## U₁₆Zr₁₆C₃₁ in R3m, no spin
r2SCAN meta-GGA results
volumetric mass density: 10.42 g cm⁻³
cohesive energy: 7.19 eV per atom
density of states at the Fermi level: 0.726 per eV per atom

## Bi₂O₃ in P4₂/n
r2SCAN meta-GGA results
volumetric mass density: 9.07 g cm⁻³
cohesive energy: 3.86 eV per atom
lab value: Bi2O3 (P21/c): cohesive energy 1735.6 kJ/mol (298.15 K, enthalpy of atomisation at 298 K); Bi2O3 (bismite, P21/c): density 9200 kg/m³ (298 K)

## pyrochlore Er₂Pt₂O₇
r2SCAN meta-GGA results
volumetric mass density: 10.72 g cm⁻³
ΔE vs. competing phases: -143 meV/atom

## Sr₂Mg₁₂Mn₄Rh₉Pd₈ in P3̄m1
r2SCAN+rVV10 results
volumetric mass density: 6.97 g cm⁻³
ΔE vs. competing phases: 25 meV/atom
cohesive energy: 4.19 eV per atom
density of states at the Fermi level: 0.31 per eV per atom

## Sc₄Nb₄F₂₇ in P1̄
r2SCAN meta-GGA results
volumetric mass density: 3.67 g cm⁻³
ΔE vs. competing phases: 29 meV/atom
cohesive energy: 5.54 eV per atom

## Bi5Te6 in Cm
r2SCAN+rVV10 results
volumetric mass density: 6.79 g cm⁻³
ΔE vs. competing phases: 83 meV/atom
cohesive energy: 2.69 eV per atom

## BiZnHf₂Ti₃NbO₁₆ in P1̄
r2SCAN+rVV10 results
volumetric mass density: 6.89 g cm⁻³
ΔE vs. competing phases: 59 meV/atom
cohesive energy: 6.44 eV per atom

## InTi₆O₄N₄ in P2₁/m
r2SCAN meta-GGA results
volumetric mass density: 4.68 g cm⁻³
ΔE vs. competing phases: 88 meV/atom
cohesive energy: 6.35 eV per atom
density of states at the Fermi level: 0.39 per eV per atom

## Zn₂Be₂Se₃S in C2
r2SCAN meta-GGA results
volumetric mass density: 4.57 g cm⁻³
ΔE vs. competing phases: 36 meV/atom
cohesive energy: 3.56 eV per atom

## Na₂TlInS₄ in P2/m
r2SCAN meta-GGA results
volumetric mass density: 4.74 g cm⁻³
ΔE vs. competing phases: 6 meV/atom
cohesive energy: 3.20 eV per atom

## Ni₃CrO₄(SO₄)₂ in P1̄
r2SCAN+rVV10 results
volumetric mass density: 4.18 g cm⁻³
ΔE vs. competing phases: 1 meV/atom
cohesive energy: 4.80 eV per atom

## SrAgAs in P63/mmc
r2SCAN meta-GGA results
volumetric mass density: 6.01 g cm⁻³
ΔE vs. competing phases: -62 meV/atom
cohesive energy: 3.43 eV per atom

## Li₂Mg₅Ti₃O₅N₃F₂ in P4/mmm
r2SCAN+rVV10 results
volumetric mass density: 3.99 g cm⁻³
ΔE vs. competing phases: 50 meV/atom
cohesive energy: 5.59 eV per atom
density of states at the Fermi level: 0.12 per eV per atom

## CrPO₄ in Imma
r2SCAN meta-GGA results
volumetric mass density: 3.44 g cm⁻³
ΔE vs. competing phases: -36 meV/atom
cohesive energy: 5.47 eV per atom

## CoB in Pnma
r2SCAN meta-GGA results
volumetric mass density: 7.67 g cm⁻³
ΔE vs. competing phases: -126 meV/atom
cohesive energy: 5.72 eV per atom
density of states at the Fermi level: 0.11 per eV per atom
lab value: density 7.25 g/cm³ (orthorhombic)

## Ni15AlO16 in P4/mmm
r2SCAN+U results
volumetric mass density: 6.60 g cm⁻³

## Ta₂Si₃As in Pmma
r2SCAN meta-GGA results
volumetric mass density: 8.37 g cm⁻³
ΔE vs. competing phases: 663 meV/atom
cohesive energy: 5.30 eV per atom
density of states at the Fermi level: 0.38 per eV per atom

## LiSr2TeF3 in P4/nmm
r2SCAN meta-GGA results
volumetric mass density: 4.47 g cm⁻³
cohesive energy: 4.71 eV per atom

## pyrite-type SiO₂ in Pa3̄
r2SCAN meta-GGA results
volumetric mass density: 4.55 g cm⁻³
ΔE vs. competing phases: 543 meV/atom
cohesive energy: 5.93 eV per atom
lab value: SiO2 (amorphous, fused quartz): density 2200 kg/m³ (298 K); SiO2 (phase not stated): cohesive energy 6.24 eV per atom (atomization enthalpy at 298 K, from measured heats, thermochemical cycle)

## Ag7CuMnGa7O8S8 in P1
r2SCAN meta-GGA results
volumetric mass density: 4.90 g cm⁻³
ΔE vs. competing phases: 123 meV/atom
cohesive energy: 3.92 eV per atom

## vacancy-ordered double perovskite Cs₂TeCl₆
r2SCAN meta-GGA results
volumetric mass density: 3.41 g cm⁻³
ΔE vs. competing phases: -95 meV/atom
cohesive energy: 2.80 eV per atom
lab value: density 3.49 g/cm³ (K2PtCl6 type, 298 K, pycnometry in toluene)

## Pd₂Te₃ in R3̄m
r2SCAN+rVV10 results
volumetric mass density: 8.39 g cm⁻³
ΔE vs. competing phases: 21 meV/atom
cohesive energy: 3.62 eV per atom
density of states at the Fermi level: 0.35 per eV per atom

## Zr₅Al₁₃Ge₂ in I4/m
r2SCAN meta-GGA results
volumetric mass density: 4.58 g cm⁻³
ΔE vs. competing phases: 30 meV/atom
cohesive energy: 4.63 eV per atom
density of states at the Fermi level: 0.25 per eV per atom

## W₄O₃TeF₁₆ in P1
r2SCAN meta-GGA results
volumetric mass density: 4.67 g cm⁻³
ΔE vs. competing phases: 33 meV/atom
cohesive energy: 4.96 eV per atom

## Ti2VN3 in C2/m
revTPSS results
volumetric mass density: 5.65 g cm⁻³
density of states at the Fermi level: 0.44 per eV per atom

## CaAlSiN3 in Cc
r2SCAN meta-GGA results
volumetric mass density: 3.25 g cm⁻³
ΔE vs. competing phases: -17 meV/atom
cohesive energy: 5.64 eV per atom
lab value: CaAlSiN3 (Cmc21): density 3.26 g/cm³ (Eu2+-activated phosphor)

## Sc₃Rh₅B₂ in P4/mbm
r2SCAN meta-GGA results
volumetric mass density: 8.08 g cm⁻³
cohesive energy: 6.09 eV per atom
density of states at the Fermi level: 0.356 per eV per atom

## GdCuGe₂₄Si₃₂BP₅ in P1
r2SCAN meta-GGA results
volumetric mass density: 3.79 g cm⁻³
ΔE vs. competing phases: 123 meV/atom
cohesive energy: 4.25 eV per atom

## CoPtP in Pmn2₁
r2SCAN meta-GGA results
volumetric mass density: 12.17 g cm⁻³
ΔE vs. competing phases: 20 meV/atom
cohesive energy: 5.05 eV per atom
density of states at the Fermi level: 0.23 per eV per atom

## VTc₂Ge in Fm3̄m
r2SCAN+rVV10 results
volumetric mass density: 9.76 g cm⁻³
ΔE vs. competing phases: -38 meV/atom
cohesive energy: 5.96 eV per atom
density of states at the Fermi level: 0.47 per eV per atom

## MgPt₅Ag₃ in P31m
r2SCAN meta-GGA results
volumetric mass density: 15.40 g cm⁻³
ΔE vs. competing phases: 84 meV/atom
cohesive energy: 4.52 eV per atom
density of states at the Fermi level: 0.51 per eV per atom

## InBO3 in P-62c
r2SCAN meta-GGA results
volumetric mass density: 5.33 g cm⁻³
ΔE vs. competing phases: 125 meV/atom
cohesive energy: 5.58 eV per atom